Computed values

PBEsol ΔSCF on r2SCAN+rVV10 geometries gives a surface Ga atom (bonded to H and 3 O; 1.0 Å below the adsorbate-free surface's top heavy atom) beside reacted SiH(NMe2)3 (split into C6H18N3Si (on O) and H (on Ga)) on amorphous InGaZnO4 surface with OH at an areal density of 6.9 nm⁻² (coverage 0.86 per nm²) (remark: its lab check passed, but had no case like this; one small patch, and a learned potential made the glass; the surface is metastable, as it has a lower form; its calibration, in a metal, may not carry over; other products may be lower) a core-level Ga 2p3/2 binding energy (from the vacuum level of the adsorbate-free surface, calibrated to one measured line) of 1121.76 eV.